According to r2SCAN, Hf3SiN2 (space group P63/mmc) has a B_0 of 214 GPa. According to r²SCAN+rVV10, AuSbTe (space group C2/m) has a B_0 of 24 GPa. At the LDA level, TiVC2 (space group R-3m, no. 166) shows a B_0 of 315 GPa. At the r2SCAN level, SrPd5Sb3 (space group Cmcm) shows a B_0 of 100 GPa. According to r2SCAN, MgPt2Al (space group P4/mmm, no. 123) has a B_0 of 160 GPa. According to r2SCAN, La3Al5O12 (space group Ia-3d, no. 230) has a B_0 of 172 GPa. At the r2SCAN level, antiperovskite Y3SnC shows a B_0 of 87 GPa. According to r2SCAN, GdClF2 (space group Cmcm) has a B_0 of 74 GPa. At the r2SCAN level, Lu6N5 (space group C2/m) shows a B_0 of 157 GPa. At the r²SCAN+rVV10 level, Ba5Bi2O2 (space group C2/m, no. 12) shows a B_0 of 30 GPa. At the r²SCAN+rVV10 level, Nb3Ni2 (space group I4/mmm, no. 139) shows a B_0 of 197 GPa. According to r2SCAN, L10 TiIr has a B_0 of 245 GPa. At the r2SCAN level, TaZnAl (space group Amm2, no. 38) shows a B_0 of 168 GPa. At the r²SCAN+U level, CaNi4O8 (space group R-3m, no. 166) shows a B_0 of 107 GPa. At the r2SCAN level, Mg8Au6Al (space group Pm-3m) shows a B_0 of 82 GPa. At the r²SCAN+rVV10 level, Cd4SiS6 (space group Cc, no. 9) shows a B_0 of 45 GPa. At the r2SCAN level, Ta4Co5 (space group I4/mmm, no. 139) shows a B_0 of 220 GPa. At the r2SCAN level, Gd3VO6 (space group Cmc21, no. 36) shows a B_0 of 140 GPa. At the r²SCAN+rVV10 level, Ba4TiSb4 (space group P-43n, no. 218) shows a B_0 of 34 GPa. According to r2SCAN, RbBO2 (space group R-3c, no. 167) has a B_0 of 33 GPa. According to r2SCAN, ScCu4Al (space group Cmmm, no. 65) has a B_0 of 127 GPa. At the r2SCAN level, VNi7Si16 (space group Fm-3m, no. 225) shows a B_0 of 154 GPa. At the r2SCAN level, LuZr2N3 (space group P-3m1, no. 164) shows a B_0 of 237 GPa. At the r2SCAN level, LaRhGe3 (space group I4mm, no. 107) shows a B_0 of 105 GPa.